Simulation summary

compound	space group	case	method	remark	result	expt.
GaAl4N5	I4/m	at 8 GPa	r²SCAN	-	volume per atom 8 Å³/atom	-
CuZn2GaTe4	I-42m	-	Hartree-Fock	without LO-TO splitting	highest phonon wavenumber at q = 0 (without LO–TO splitting) 206 cm^-1	-
TaWCo4	Cmmm	-	PET-OMat-S (machine-learned potential)	-	formation energy per atom 0.0 eV atom⁻¹	-
YMgAl	Imma	-	r²SCAN	-	density 3.419 g cm⁻³; avg. NN distance rNN 3.028 Å; length of lattice vector a 5.698 Å; lattice constant b 5.861 Å; cell length c 8.155 Å; ⟨dNN⟩ (Y site, 16-fold coordination) 3.424 Å	-
RhAsS	P2_13	-	DD-r²SCANH	-	calculated electronic band gap 1.8 eV	RhAsS (phase not stated): band gap = 1.2 eV
Sn2Si3Ge3	Cm	-	HSE06	-	formation energy per atom 0.1 eV atom⁻¹	-
beta1-Cu3Al	Fm-3m	uniaxial strain ∥ [001]: +2%	r²SCAN	without LO-TO splitting	highest phonon wavenumber at q = 0 (without LO–TO splitting) 301 cm^-1	-
Ca2Mg2Se3S	Amm2	-	LDA	-	formation energy per atom -1.7 eV atom⁻¹	-
Sn3Si6C	Cm	-	HSE06	-	volume per atom 22 Å³/atom	-
WV3N4	Pmm2	-	PBEsol+DMFT	-	largest lasting magnetic moment of any d shell in the paramagnetic regime 0.099 μB; maximum equal-time d-shell moment 1.683 μB; effective mass enhancement 1.204	-
Zn4S3Te	Pmm2	-	r²SCAN+rVV10	-	volume per atom 22 Å³/atom	-
Mg4Pt2GaSi	P-6m2	-	PBEsol	without LO-TO splitting	highest phonon wavenumber at q = 0 (without LO–TO splitting) 331 cm^-1	-